{"formula": "MgCN₂", "sg": "R-3m, rhombohedral", "expt.": "formation enthalpy = -60.3 kcal/mol (298 K)", "xc": "r²SCAN", "formation energy per atom [eV per atom]": -0.8}
{"formula": "HfSi₂O₆", "sg": "C2/c, monoclinic", "xc": "r²SCAN", "theoretical bandgap energy [eV]": 6.2}
{"formula": "rubidium bismuth oxide RbBiO₂", "sg": "C2/c, monoclinic", "xc": "r²SCAN", "formation energy per atom [eV per atom]": -1.5}
{"formula": "ScRhTe", "sg": "F-43m", "case": "(110) surface", "xc": "r²SCAN", "ionization potential (IP) [eV]": 3.6}